Calculated properties

| formula | system | theory | remark | result |
|---|---|---|---|---|
| gas-phase reaction Ge(NEtMe)4 + H2O → Ge(NEtMe)3(OH) + HNEtMe | - | r2SCAN-D4//PBE0-D3(BJ) | not checked against measurements | reaction enthalpy at 298 K -24.1 kJ/mol |
| the gas-phase reaction Rh(thd)(CO)2 + NH3 → Rh(NH2)(CO)2 + Hthd | thd: 2,2,6,6-tetramethyl-3,5-heptanedionato | r2SCAN-D4//PBE0-D3(BJ) | not checked against measurements | reaction enthalpy at 298 K 148.5 kJ/mol |
| the gas-phase reaction CHCCHCCHCHO → CHCCCCHCHO + H | - | ωB97M(2)//PBE0-D3(BJ) | not checked against measurements | reaction enthalpy at 298 K 340.6 kJ/mol |
| gas-phase reaction SiH3Cl → SiH2 + HCl | - | ωB97M(2)//PBE0-D3(BJ) | - | reaction enthalpy at 298 K 312.9 kJ/mol |
| the gas-phase reaction CH3C(O)OH + Si(OH)(OSiH3)3 → H2O + Si(OSiH3)3(OC(O)(CH3)) | second reactant: a molecular model of a lone silanol; surface modeled: silica | r2SCAN-D4//ωB97X-D3(BJ) | not checked against measurements | reaction enthalpy at 298 K 0.1 kJ/mol |
| gas-phase reaction Ru(EtCp)(dmpd) + Si(NH2)4 → Ru(NHSi(NH2)3)(dmpd) + EtCpH | second reactant: a molecular model of an amino group; surface modeled: silicon nitride; EtCpH: 1-ethylcyclopentadiene, dmpd: 2,4-dimethylpentadienyl | PW6B95-D3(BJ)//ωB97X-D3(BJ) | not checked against measurements; the new group bends back onto the metal, which a surface may not allow | reaction enthalpy at 298 K 165.4 kJ/mol |
| the gas-phase protolysis SiH2Cl2 + CH3OH → SiH2ClOCH3 + HCl | - | CCSD(T)//ωB97X-D3(BJ) | - | reaction enthalpy at 298 K -18.5 kJ/mol |
| the gas-phase reaction SiH3(iPr) → SiH2 + C3H8 | - | CCSD(T)//PBE0-D3(BJ) | - | reaction enthalpy at 298 K 215.6 kJ/mol |
| gas-phase reaction CO → C + O | - | ωB97M-V//PBE0-D3(BJ) | not checked against measurements | reaction enthalpy at 298 K 1078.7 kJ/mol |
| the gas-phase reaction MoOBr3 → MoBr3 + O | - | ωB97M(2)//PBE0-D3(BJ) | not checked against measurements | reaction enthalpy at 298 K 619.0 kJ/mol |
| the gas-phase reaction Al(CH3)2F → Al(CH2)F + CH4 | - | r2SCAN-D4//PBE0-D3(BJ) | not checked against measurements; the program warned about an electronic state | reaction enthalpy at 298 K 296.3 kJ/mol |
| exchange reaction NbF5(g) + AlI3(g) → NbF4I(g) + AlFI2(g) | - | PBE0-D3(BJ)//ωB97X-D3(BJ) | not checked against measurements | reaction enthalpy at 298 K 12.8 kJ/mol |
| the gas-phase reaction Ru(tmm)(CO)2 + HOSiH2OSiH2OH → RuH(OSiH2OSiH2OH)(tmm)(CO)2 | second reactant: a molecular model of a pair of neighbouring silanols; surface modeled: silica; tmm: trimethylenemethane | r2SCAN-D4//ωB97X-D3(BJ) | not checked against measurements; the pair has a much lower bound form, so the molecule may stay on the site instead; the new group bends back onto the metal, which a surface may not allow; a species has a lower, rearranged form; a species is a high-lying triplet, not what would really form | reaction enthalpy at 298 K 71.1 kJ/mol |
| gas-phase reaction InH2(NEtMe) → InH2(NHMe) + C2H4 | - | ωB97M-V//PBE0-D3(BJ) | not checked against measurements | reaction enthalpy at 298 K 77.9 kJ/mol; Gibbs energy of reaction at 298 K and 1 bar 28 kJ/mol; Gibbs energy of reaction at 500 K and 1 bar -6 kJ/mol; Gibbs energy of reaction at 700 K and 1 bar -40 kJ/mol |
| oxidative addition reaction Ru(CO)3 + CH3OH → RuH(CH3O)(CO)3 in the gas phase | - | PBE0-D3(BJ)//ωB97X-D3(BJ) | the same calculation in ωB97M-V missed its lab check on transition metals' reaction enthalpies | reaction enthalpy at 298 K -113.6 kJ/mol |
| gas-phase reaction PH2(iBu) → PH + isobutane | - | CCSD(T)//PBE0-D3(BJ) | not checked against measurements | reaction enthalpy at 298 K 183.0 kJ/mol |
| gas-phase reaction InEt3 + NH3 → InEt2(NH2) + C2H6 | - | CCSD(T)//PBE0-D3(BJ) | not checked against measurements | reaction enthalpy at 298 K -55.6 kJ/mol |
| gas-phase reaction Ru(allyl)2(cod) + H2 → Ru(allyl)H(cod) + propene | cod: 1,5-cyclooctadiene | ωB97M(2)//PBE0-D3(BJ) | not checked against measurements; a species has a lower, rearranged form | reaction enthalpy at 298 K 86.3 kJ/mol |
| the gas-phase reaction As(NEt2)3 + H2O → As(NEt2)2(OH) + HNEt2 | - | ωB97M-V//PBE0-D3(BJ) | not checked against measurements | reaction enthalpy at 298 K -24.1 kJ/mol; Gibbs energy of reaction at 298 K and 1 bar -37 kJ/mol; Gibbs energy of reaction at 500 K and 1 bar -47 kJ/mol; Gibbs energy of reaction at 700 K and 1 bar -56 kJ/mol |
| gas-phase reaction Ru(tmm)(CO)3 → Ru(CO)3 + tmm | tmm: trimethylenemethane | r2SCAN-D4//PBE0-D3(BJ) | not checked against measurements; a species has a lower, rearranged form | reaction enthalpy at 298 K 402.3 kJ/mol |
| the gas-phase reaction AlH2(CH3CH(CH3)O) → AlH2(CH3) + CH3CHO | - | ωB97M(2)//PBE0-D3(BJ) | not checked against measurements | reaction enthalpy at 298 K 175.6 kJ/mol |
| the gas-phase reaction Si(tBu)Cl3 → SiHCl3 + Me2C=CH2 | - | ωB97M(2)//PBE0-D3(BJ) | not checked against measurements | reaction enthalpy at 298 K 130.8 kJ/mol |
| gas-phase reaction ZrBr4 → ZrBr3 + Br | - | r2SCAN-D4//PBE0-D3(BJ) | not checked against measurements | reaction enthalpy at 298 K 413.0 kJ/mol |
| the gas-phase reaction Ru(cyclo[CHCHCHCHN])(EtCp) + SiH(NH2)3 → RuH(EtCp) + Si(NH2)3(cyclo[NCHCHCHCH]) | second reactant: a molecular model of a hydride on nitride; surface modeled: silicon nitride | PBE0-D3(BJ)//ωB97X-D3(BJ) | not checked against measurements | reaction enthalpy at 298 K 188.8 kJ/mol |
| vapor-phase H2O addition to MoO2Cl2 producing MoO(OH)2Cl2 | - | CCSD(T)//ωB97X-D3(BJ) | not checked against measurements | reaction enthalpy at 298 K 20.6 kJ/mol |
| gas-phase reaction MoH2Cp2 → MoCp2 + H2 | - | PBE0-D3(BJ) | not checked against measurements | reaction enthalpy at 298 K 112.4 kJ/mol; reaction entropy at 298 K and 1 bar 148 J/(mol K) |
| gas-phase reaction AlH(CH3)I → Al(CH3) + HI | - | rev-vdW-DF2//PBE0-D3(BJ) | the same calculation in ωB97M-V missed its lab check | reaction enthalpy at 298 K 243.7 kJ/mol |
| the gas-phase oxygen transfer MoCl4 + N2O → MoOCl4 + N2 | - | ωB97M-V//ωB97X-D3(BJ) | this method missed its lab check on transition metals' reaction enthalpies | reaction enthalpy at 298 K -254.8 kJ/mol; Gibbs energy of reaction at 100 °C and 1 bar -247.5 kJ/mol; Gibbs energy of reaction at 200 °C and 1 bar -246.3 kJ/mol; Gibbs energy of reaction at 300 °C and 1 bar -245.3 kJ/mol; Gibbs energy of reaction at 400 °C and 1 bar -244.4 kJ/mol |
| gas-phase reaction HfCl3(OtBu) → HfCl3(OH) + Me2C=CH2 | - | ωB97M-V//PBE0-D3(BJ) | not checked against measurements | reaction enthalpy at 298 K 80.9 kJ/mol; Gibbs energy of reaction at 298 K and 1 bar 26 kJ/mol; Gibbs energy of reaction at 500 K and 1 bar -15 kJ/mol; Gibbs energy of reaction at 700 K and 1 bar -56 kJ/mol |
| gas-phase reaction La(dmap)3 + H2O → La(OH)(dmap)2 + Hdmap | dmap: 1-dimethylamino-2-propoxo | r2SCAN-D4//PBE0-D3(BJ) | not checked against measurements | reaction enthalpy at 298 K 44.9 kJ/mol |
| gas-phase reaction SiH2(NHtBu)2 + NH3 → SiH(NH2)(NHtBu)2 + H2 | - | ωB97M(2)//PBE0-D3(BJ) | - | reaction enthalpy at 298 K -55.5 kJ/mol |
| protolytic elimination of HF from TaF5 + HCOOH to form Ta(HCOO)F4 in the gas phase | - | PBE0-D3(BJ)//ωB97X-D3(BJ) | the same calculation in ωB97M-V missed its lab check on transition metals' reaction enthalpies | reaction enthalpy at 298 K 3.8 kJ/mol |